Simulation summary

InGaPAs in R3m by PET-OMat-S (machine-learned potential) → volume 25.1 Å³ per atom
MnCdSSe in Cm, (001) in-plane biaxial strain of -1.5% by SevenNet-0 (machine-learned potential) → volume 25.7 Å³ per atom